First-principles data

r²SCAN run on Mg6Ir3Zn (C2/m) finished: mean Bader basin volume (Mg) = 6.4 Å³, mean Bader basin volume (Ir) = 37.3 Å³, mean Bader basin volume (Zn) = 24.4 Å³
r²SCAN run on Mo4VNb3 (No. 47) finished: mean Bader basin volume (Nb) = 14.9 Å³, mean Bader basin volume (V) = 11.4 Å³, mean Bader basin volume (Mo) = 18.2 Å³
r²SCAN run on Al3FeSc3Si2 (No. 189) finished: mean Bader basin volume (Sc) = 11.3 Å³, mean Bader basin volume (Fe) = 27.3 Å³, mean Bader basin volume (Al) = 10.5 Å³, mean Bader basin volume (Si) = 28.6 Å³
r2SCAN+rVV10 run on PbCaK2Sb2 (No. 72) finished: mean Bader basin volume (K) = 26.1 Å³, mean Bader basin volume (Ca) = 16.6 Å³, mean Bader basin volume (Pb) = 34.2 Å³, mean Bader basin volume (Sb) = 62.2 Å³